Relaxed structures from a DFT study of W on Si's site at the Si core of the 90° Shockley partial in SiC (F-43m)

They can include metastable forms and reference structures, such as a clean host or a free molecule. Learned potentials proposed many of the starting structures, and made any amorphous part.

The defect in the dipole's cell (C288Si287W, charge +3, net moment 1 μB), relaxed in r2SCAN:
576
Lattice="15.0888 -15.1411 0.0158 16.9147 15.1411 -0.0209 0 0 12.3218" pbc="T T T"
C 8.441 -7.886 0.016
Si 15.609 -7.255 0.005
C 15.645 -5.363 0.005
C 20.928 -5.382 0.006
Si 22.701 -4.784 0.022
Si 6.588 -4.713 0.005
Si 12.096 -4.72 0.004
Si 17.437 -4.735 0.003
C 22.753 -2.901 0.024
C 27.843 -2.916 0.006
C 6.506 -2.81 0.004
C 17.542 -2.846 0
Si 14.057 -2.191 0
C 2.636 -0.309 0.016
C 14.299 -0.31 0.002
Si 6.04 0.378 0.029
C 16.282 2.214 -0.003
C 27.269 2.157 0.003
C 11.075 2.35 -0.005
Si 18.088 2.844 -0.006
Si 29.042 2.827 -0.009
Si 12.838 2.91 0
C 18.155 4.734 0
C 23.549 4.679 0.028
C 12.868 4.768 0.006
Si 25.35 5.319 0.003
Si 14.635 5.383 0.003
Si 19.951 5.35 0.004
C 9.34 7.245 -0.002
C 14.635 7.257 0.006
C 19.965 7.251 0.001
Si 11.105 7.858 0.019
Si 16.399 7.888 -0.001
Si 21.75 7.876 0.005
C 11.08 9.716 0.047
C 16.36 9.775 -0.006
C 21.726 9.786 -0.004
Si 12.825 10.357 0.005
Si 18.12 10.406 -0.01
Si 10.949 0.511 0.126
Si 23.546 2.75 0.064
Si 24.523 -2.324 0.169
C 25.058 -0.5 0.605
Si 8.838 0.551 1.131
C 26.591 -0.493 1.315
C 13.054 -12.935 1.543
Si 14.811 -12.294 1.547
C 14.738 -10.405 1.546
C 20.032 -10.368 1.531
Si 11.131 -9.814 1.55
Si 16.504 -9.769 1.546
C 11.131 -7.89 1.545
C 16.491 -7.884 1.545
C 21.776 -7.88 1.539
Si 12.933 -7.26 1.547
Si 18.262 -7.25 1.543
C 12.967 -5.351 1.548
C 18.293 -5.37 1.543
C 7.542 -5.307 1.547
Si 20.069 -4.752 1.546
Si 9.36 -4.734 1.524
Si 14.781 -4.731 1.546
C 20.151 -2.87 1.54
C 3.796 -2.823 1.547
C 14.887 -2.835 1.547
C 9.432 -2.738 1.454
Si 16.712 -2.202 1.539
Si 5.545 -2.15 1.542
Si 11.43 -2.126 1.538
C 22.173 -0.383 1.489
C 16.941 -0.317 1.526
Si 18.771 0.312 1.498
Si 30.171 0.312 1.505
C 3.26 2.229 1.53
C 13.657 2.228 1.542
C 18.964 2.199 1.528
C 8.454 2.328 1.468
Si 20.799 2.8 1.533
Si 4.975 2.911 1.518
Si 15.441 2.858 1.54
Si 10.214 2.969 1.527
C 15.498 4.74 1.542
C 20.847 4.707 1.542
C 26.244 4.663 1.538
C 10.221 4.804 1.539
Si 6.694 5.412 1.51
Si 11.996 5.392 1.545
Si 17.279 5.369 1.54
C 22.663 7.246 1.548
C 17.289 7.259 1.54
Si 13.749 7.878 1.547
Si 19.066 7.884 1.539
C 13.712 9.751 1.548
C 19.033 9.783 1.534
Si 15.458 10.396 1.535
Si 20.804 10.417 1.53
C 15.367 12.281 1.521
Si 17.1 12.929 1.519
C 16.894 14.821 1.509
Si 7.538 -7.259 1.557
Si 23.546 -7.288 1.551
C 23.542 -5.444 1.559
Si 25.291 -4.835 1.625
Si 21.927 -2.273 1.554
Si 26.963 -2.329 1.554
C 5.327 -0.265 1.607
C 11.776 -0.282 1.59
Si 3.463 0.35 1.562
Si 13.537 0.347 1.558
Si 26.268 2.72 1.55
Si 22.653 5.317 1.566
C 11.989 7.248 1.556
C 25.262 -2.994 1.714
C 24.386 2.105 1.655
Si 23.922 0.229 1.869
C 9.182 -0.197 2.895
W 8.53 -2.05 3.034
C 29.28 -0.336 3.007
Si 21.345 0.267 3.019
Si 27.4 0.263 2.96
Si 7.575 2.962 3.014
C 7.58 4.804 3.043
C 15.713 -12.926 3.086
Si 17.456 -12.281 3.089
C 12.051 -10.423 3.087
C 17.394 -10.401 3.085
Si 13.833 -9.784 3.086
Si 19.146 -9.756 3.08
C 8.441 -7.891 3.096
C 13.823 -7.886 3.086
C 19.132 -7.888 3.082
Si 10.24 -7.262 3.085
Si 15.61 -7.257 3.085
Si 20.895 -7.27 3.081
C 15.646 -5.365 3.085
C 20.903 -5.416 3.085
C 10.263 -5.317 3.075
Si 22.67 -4.844 3.092
Si 6.624 -4.693 3.092
Si 12.097 -4.715 3.089
Si 17.437 -4.735 3.084
C 22.676 -3.02 3.089
C 27.847 -2.903 3.101
C 12.19 -2.806 3.1
C 17.539 -2.848 3.082
C 6.552 -2.698 3.087
Si 2.841 -2.201 3.085
Si 14.064 -2.187 3.094
Si 19.333 -2.223 3.078
C 2.618 -0.31 3.08
C 14.307 -0.304 3.114
C 19.549 -0.336 3.057
Si 0.812 0.325 3.066
Si 16.124 0.33 3.087
Si 10.952 0.411 3.097
C 16.291 2.214 3.079
C 21.661 2.155 3.096
C 27.244 2.162 3.063
C 5.828 2.343 3.065
C 11.038 2.269 3.062
Si 18.096 2.842 3.074
Si 29.031 2.815 3.058
Si 12.817 2.88 3.078
C 12.853 4.747 3.084
C 18.16 4.734 3.078
C 23.546 4.677 3.128
Si 25.351 5.313 3.086
Si 9.344 5.41 3.075
Si 14.627 5.372 3.083
Si 19.957 5.351 3.082
C 14.629 7.248 3.085
C 9.338 7.255 3.083
C 19.972 7.259 3.079
Si 11.108 7.853 3.102
Si 16.395 7.883 3.08
Si 21.762 7.884 3.084
C 11.09 9.701 3.129
C 16.356 9.77 3.076
C 21.746 9.815 3.074
Si 12.825 10.36 3.094
Si 18.114 10.402 3.072
C 18.014 12.293 3.061
Si 14.461 12.916 3.054
Si 5.997 0.496 3.205
Si 23.534 2.75 3.185
Si 24.357 -2.348 3.267
C 23.845 -0.515 3.731
Si 8.098 0.527 4.271
C 22.307 -0.503 4.405
C 26.735 -0.381 4.546
C 8.443 2.324 4.543
C 13.038 -12.939 4.621
Si 14.803 -12.299 4.625
C 14.734 -10.409 4.627
C 20.03 -10.366 4.627
Si 11.15 -9.792 4.63
Si 16.501 -9.772 4.625
C 11.141 -7.877 4.626
C 16.488 -7.887 4.626
C 21.778 -7.88 4.621
Si 7.538 -7.259 4.638
Si 12.938 -7.255 4.627
Si 18.259 -7.254 4.623
Si 23.547 -7.278 4.638
C 12.972 -5.351 4.625
C 18.288 -5.377 4.625
C 23.544 -5.428 4.645
C 7.544 -5.309 4.632
Si 20.063 -4.766 4.624
Si 9.363 -4.737 4.622
Si 14.784 -4.732 4.627
C 20.137 -2.894 4.622
C 3.777 -2.842 4.625
C 14.894 -2.84 4.63
C 9.437 -2.743 4.624
Si 21.91 -2.329 4.612
Si 26.958 -2.273 4.631
Si 16.713 -2.203 4.625
Si 5.509 -2.149 4.647
C 16.942 -0.318 4.625
Si 3.403 0.34 4.636
Si 18.751 0.316 4.605
Si 30.147 0.309 4.567
C 3.253 2.229 4.617
C 13.645 2.229 4.623
C 18.952 2.204 4.618
Si 20.779 2.815 4.621
Si 26.339 2.8 4.636
Si 4.972 2.915 4.614
Si 10.207 2.918 4.602
Si 15.437 2.854 4.619
C 15.496 4.737 4.622
C 20.84 4.717 4.627
C 26.28 4.707 4.621
C 10.216 4.772 4.609
Si 22.646 5.329 4.649
Si 6.696 5.408 4.593
Si 11.989 5.38 4.627
Si 17.278 5.365 4.62
C 11.986 7.239 4.638
C 17.287 7.254 4.62
C 22.661 7.253 4.63
Si 13.747 7.871 4.627
Si 19.064 7.879 4.62
C 13.713 9.742 4.627
C 19.029 9.775 4.612
Si 15.457 10.396 4.615
Si 20.797 10.408 4.616
C 15.364 12.285 4.601
Si 17.098 12.93 4.599
C 16.886 14.823 4.579
Si 25.3 -4.824 4.684
C 25.277 -2.974 4.739
Si 11.379 -2.132 4.652
C 5.158 -0.286 4.671
C 11.59 -0.258 4.698
Si 13.471 0.356 4.652
C 24.558 2.139 4.74
Si 24.989 0.256 4.953
C 7.817 -0.282 5.971
Si 21.519 0.257 6.048
Si 8.269 -2.129 6.139
C 19.637 -0.339 6.104
C 29.361 -0.34 6.124
Si 27.565 0.261 6.08
C 21.692 2.156 6.138
C 5.875 2.254 6.137
Si 7.584 2.946 6.101
C 7.58 4.791 6.125
Si 9.346 5.397 6.148
C 18.019 12.295 6.145
Si 14.465 12.907 6.142
C 15.708 -12.926 6.167
Si 17.451 -12.28 6.166
C 12.054 -10.415 6.172
C 17.395 -10.397 6.166
Si 13.835 -9.78 6.17
Si 19.145 -9.741 6.16
C 8.442 -7.886 6.178
C 13.823 -7.882 6.169
C 19.138 -7.872 6.164
Si 10.24 -7.258 6.167
Si 15.609 -7.255 6.167
Si 20.907 -7.252 6.162
C 15.645 -5.363 6.169
C 20.928 -5.382 6.168
C 10.27 -5.327 6.156
Si 22.701 -4.785 6.183
Si 6.586 -4.712 6.175
Si 12.097 -4.72 6.165
Si 17.437 -4.735 6.166
C 22.753 -2.902 6.185
C 27.843 -2.917 6.168
C 6.503 -2.811 6.16
C 12.199 -2.821 6.171
C 17.542 -2.846 6.165
Si 2.85 -2.201 6.174
Si 14.054 -2.194 6.17
Si 19.344 -2.221 6.155
C 2.611 -0.311 6.183
C 14.292 -0.311 6.174
Si 0.797 0.324 6.159
Si 16.105 0.328 6.158
Si 6.031 0.37 6.166
C 16.281 2.213 6.161
C 27.269 2.157 6.165
C 11.074 2.348 6.154
Si 23.546 2.75 6.226
Si 18.087 2.843 6.157
Si 29.042 2.827 6.153
Si 12.833 2.908 6.162
C 18.154 4.733 6.162
C 23.549 4.679 6.189
C 12.867 4.767 6.167
Si 19.951 5.35 6.166
Si 25.351 5.319 6.165
Si 14.633 5.382 6.164
C 9.339 7.244 6.158
C 14.634 7.256 6.167
C 19.964 7.25 6.162
Si 11.104 7.857 6.181
Si 16.398 7.887 6.16
Si 21.75 7.876 6.168
C 11.08 9.716 6.208
C 16.358 9.773 6.156
C 21.725 9.784 6.154
Si 12.825 10.356 6.166
Si 18.117 10.404 6.153
Si 24.523 -2.324 6.331
Si 10.921 0.512 6.3
C 25.058 -0.5 6.766
Si 8.809 0.526 7.321
C 26.59 -0.494 7.476
C 9.396 -2.729 7.609
C 8.451 2.326 7.622
C 13.053 -12.935 7.706
Si 14.81 -12.293 7.708
C 14.738 -10.405 7.709
C 20.034 -10.371 7.691
Si 11.13 -9.81 7.713
Si 16.503 -9.769 7.706
C 11.129 -7.885 7.71
C 16.491 -7.884 7.706
C 21.777 -7.884 7.699
Si 12.93 -7.256 7.71
Si 18.262 -7.25 7.705
Si 23.547 -7.289 7.711
Si 7.54 -7.245 7.72
C 18.293 -5.371 7.705
C 23.542 -5.446 7.72
C 7.545 -5.301 7.705
C 12.963 -5.35 7.711
Si 20.069 -4.753 7.707
Si 9.357 -4.673 7.675
Si 14.776 -4.731 7.709
C 20.152 -2.871 7.702
C 3.814 -2.819 7.713
C 14.881 -2.837 7.713
Si 21.927 -2.273 7.715
Si 26.963 -2.33 7.715
Si 5.585 -2.161 7.728
Si 16.706 -2.204 7.703
Si 11.339 -2.148 7.694
C 22.174 -0.383 7.65
C 16.939 -0.319 7.69
Si 13.501 0.339 7.728
Si 18.77 0.311 7.66
Si 30.168 0.312 7.67
Si 3.451 0.351 7.711
C 3.262 2.23 7.69
C 13.645 2.222 7.704
C 18.963 2.199 7.69
Si 26.268 2.722 7.712
Si 20.799 2.801 7.695
Si 4.979 2.91 7.664
Si 15.432 2.854 7.703
Si 10.206 2.962 7.684
C 15.495 4.737 7.704
C 20.847 4.707 7.703
C 26.244 4.665 7.7
C 10.22 4.8 7.699
Si 22.653 5.32 7.728
Si 6.697 5.407 7.667
Si 11.993 5.389 7.706
Si 17.277 5.368 7.702
C 11.988 7.245 7.718
C 22.665 7.249 7.709
C 17.289 7.258 7.701
Si 13.748 7.876 7.708
Si 19.067 7.885 7.701
C 13.711 9.75 7.709
C 19.036 9.784 7.695
Si 15.458 10.395 7.697
Si 20.809 10.42 7.695
C 15.366 12.28 7.684
Si 17.099 12.929 7.683
C 16.889 14.821 7.676
Si 25.291 -4.836 7.786
C 5.33 -0.27 7.756
C 11.733 -0.294 7.758
C 24.386 2.106 7.817
C 25.262 -2.995 7.876
Si 23.922 0.229 8.03
C 9.03 -0.267 9.072
Si 27.399 0.263 9.122
C 15.717 -12.925 9.247
Si 17.459 -12.278 9.248
C 12.05 -10.421 9.249
C 17.396 -10.401 9.246
Si 13.832 -9.782 9.247
Si 19.147 -9.757 9.24
C 13.822 -7.885 9.248
C 19.133 -7.89 9.243
Si 15.609 -7.257 9.246
Si 20.896 -7.271 9.241
Si 10.232 -7.238 9.246
C 15.645 -5.366 9.247
C 20.904 -5.418 9.246
C 10.251 -5.298 9.234
Si 12.08 -4.707 9.25
Si 17.435 -4.736 9.245
C 17.538 -2.849 9.242
C 6.636 -2.68 9.246
Si 2.854 -2.203 9.245
Si 19.332 -2.224 9.239
Si 8.564 -2.112 9.186
C 2.63 -0.308 9.243
C 19.549 -0.337 9.218
C 29.278 -0.336 9.17
Si 0.813 0.327 9.228
Si 16.114 0.327 9.246
Si 21.345 0.267 9.18
C 11.011 2.245 9.223
C 16.286 2.212 9.239
C 27.244 2.163 9.224
C 5.836 2.337 9.222
Si 18.092 2.841 9.234
Si 29.03 2.817 9.22
Si 12.797 2.865 9.238
Si 7.588 2.96 9.168
C 12.846 4.738 9.245
C 18.159 4.734 9.239
C 7.581 4.8 9.205
Si 25.351 5.319 9.247
Si 9.345 5.408 9.234
Si 14.622 5.367 9.243
Si 19.957 5.353 9.243
C 14.628 7.245 9.246
C 9.337 7.253 9.244
C 19.975 7.262 9.24
Si 16.395 7.882 9.241
Si 21.766 7.894 9.245
C 16.357 9.77 9.237
C 21.758 9.825 9.234
Si 18.117 10.403 9.233
C 18.021 12.295 9.223
Si 14.46 12.916 9.215
C 8.44 -7.886 9.256
Si 22.67 -4.844 9.253
Si 6.641 -4.658 9.251
C 22.677 -3.02 9.25
C 27.846 -2.903 9.262
C 12.156 -2.804 9.26
Si 14.031 -2.19 9.253
C 14.294 -0.308 9.272
Si 10.861 0.371 9.26
Si 5.95 0.508 9.32
C 21.661 2.155 9.257
Si 23.535 2.752 9.346
C 23.546 4.679 9.289
Si 11.108 7.852 9.263
C 11.089 9.7 9.29
Si 12.824 10.36 9.255
Si 24.357 -2.348 9.428
C 23.845 -0.514 9.892
Si 8.155 0.538 10.476
C 22.307 -0.503 10.566
C 26.734 -0.381 10.707
Si 30.147 0.31 10.728
C 8.438 2.327 10.72
C 16.89 14.824 10.74
C 13.039 -12.938 10.781
Si 14.805 -12.298 10.785
C 14.734 -10.408 10.788
C 20.034 -10.367 10.787
Si 11.148 -9.786 10.79
Si 16.501 -9.772 10.786
C 11.138 -7.87 10.784
C 16.489 -7.887 10.786
C 21.778 -7.88 10.782
Si 12.936 -7.25 10.786
Si 18.259 -7.255 10.783
Si 23.547 -7.278 10.799
Si 7.539 -7.246 10.796
C 18.288 -5.378 10.785
C 23.544 -5.428 10.806
C 7.544 -5.305 10.794
C 12.968 -5.349 10.785
Si 20.063 -4.766 10.784
Si 25.3 -4.824 10.844
Si 9.354 -4.676 10.784
Si 14.779 -4.731 10.786
C 20.138 -2.894 10.782
C 3.804 -2.83 10.779
C 14.887 -2.841 10.784
C 9.39 -2.733 10.789
Si 21.91 -2.329 10.772
Si 26.958 -2.272 10.792
Si 5.565 -2.165 10.773
Si 11.299 -2.151 10.811
Si 16.708 -2.204 10.782
C 5.213 -0.287 10.823
C 16.941 -0.319 10.781
Si 13.453 0.349 10.805
Si 18.75 0.315 10.763
Si 3.415 0.352 10.789
C 3.26 2.232 10.775
C 13.637 2.225 10.782
C 18.951 2.204 10.777
Si 20.779 2.816 10.781
Si 26.339 2.802 10.797
Si 4.979 2.916 10.784
Si 10.207 2.92 10.762
Si 15.432 2.852 10.778
C 15.494 4.736 10.782
C 20.84 4.718 10.787
C 26.279 4.71 10.782
C 10.215 4.772 10.772
Si 22.646 5.332 10.809
Si 6.699 5.409 10.755
Si 11.988 5.379 10.788
Si 17.277 5.365 10.78
C 11.986 7.238 10.799
C 17.288 7.256 10.78
C 22.662 7.256 10.79
Si 13.748 7.87 10.788
Si 19.067 7.882 10.78
C 13.714 9.742 10.788
C 19.035 9.78 10.773
Si 15.458 10.396 10.775
Si 20.807 10.413 10.771
C 15.366 12.286 10.76
Si 17.101 12.931 10.758
C 25.277 -2.974 10.9
C 11.567 -0.268 10.852
C 24.559 2.14 10.901
Si 24.989 0.256 11.114
C 7.816 -0.278 12.148
Si 8.267 -2.13 12.212
Si 21.518 0.257 12.208
Si 27.565 0.262 12.24
C 15.711 -12.926 12.326
Si 17.454 -12.279 12.331
C 12.054 -10.415 12.33
C 17.396 -10.397 12.326
Si 13.835 -9.779 12.33
Si 19.146 -9.741 12.323
C 13.823 -7.882 12.328
C 19.138 -7.872 12.324
Si 10.239 -7.257 12.326
Si 20.907 -7.251 12.323
C 10.268 -5.322 12.316
C 12.197 -2.819 12.321
Si 2.858 -2.201 12.321
Si 19.344 -2.221 12.314
C 19.637 -0.339 12.263
C 29.362 -0.339 12.284
Si 0.806 0.327 12.314
Si 16.109 0.329 12.312
C 21.692 2.156 12.298
C 5.875 2.258 12.308
Si 7.581 2.956 12.271
C 7.579 4.796 12.292
Si 9.346 5.4 12.31
C 18.024 12.299 12.301
Si 14.466 12.907 12.302
